crystal  symmetry  method  remark  result
Cr3Si-type V3Ni  -  LDA  doubtful  density of states within about 0.4 eV of the Fermi level 1.244 states/eV per atom
ordered Ge0.25Si0.75  #156  WC  -  volume 21.0 Å³ per atom